* SiGe [P-4m2], +3% uniaxial strain along [100], other dimensions held: r2SCAN mean distance to the nearest neighbour 2.411 Å, shortest distance from Ge to its first shell of neighbours 2.412 Å, longest distance from Ge to its first shell of neighbours 2.472 Å
* monoclinic zinc cadmium gallium oxide (ZnCdGa4O8) [C2/m], +3.6% shear, axes [001] and [010]: r2SCAN mean distance to the nearest neighbour 1.927 Å, shortest distance from Zn to its first shell of neighbours 2.046 Å, longest distance from Zn to its first shell of neighbours 2.160 Å
* tetragonal lanthanum indium aluminum nitride (LaInAl2N4) [I-4], in the YInAl2N4 lattice: r2SCAN mean distance to the nearest neighbour 1.972 Å, mean distance from the La site to its 4 nearest neighbours 2.340 Å
* tetragonal Cs-Cd-Bi compound CsCdBi [P4/nmm], +5.4% shear, axes [100] and [001]: r2SCAN mean distance to the nearest neighbour 3.314 Å, shortest distance from Cd to its first shell of neighbours 3.047 Å, longest distance from Cd to its first shell of neighbours 3.092 Å